DFT (r2SCAN) gives O_i near the a-ZrO2/a-Al2O3 interface (5.3 Å into the amorphous ZrO2 from interface 1, bonded to 1 O + 2 Zr at charge +2, bonded to 3 Zr at charge -2) (remark: one site in one model; the glass itself may hold the carrier; the same calculation in HSE06 missed its lab check) a transition level above valence band of amorphous ZrO2 (+1/0) of 0.64 eV.
hybrid DFT (HSE06) gives oxygen vacancy near the a-ZrO2/a-SiO2 interface (0.6 Å into the amorphous ZrO2 from interface 2, at a site bonded to 1 Si + 2 Zr) (remark: one site in one model; a metastable level; a nearby site is lower; a lower state of another sort isn't counted; includes a wider rearrangement of the stack; this method missed its lab check) a transition level above valence band of amorphous ZrO2 (+1/0) of 2.57 eV, a transition level below conduction band of amorphous ZrO2 (+1/0) of 2.49 eV, a transition level above valence band of amorphous SiO2 (+1/0) of 3.04 eV and a transition level below conduction band of amorphous SiO2 (+1/0) of 4.43 eV.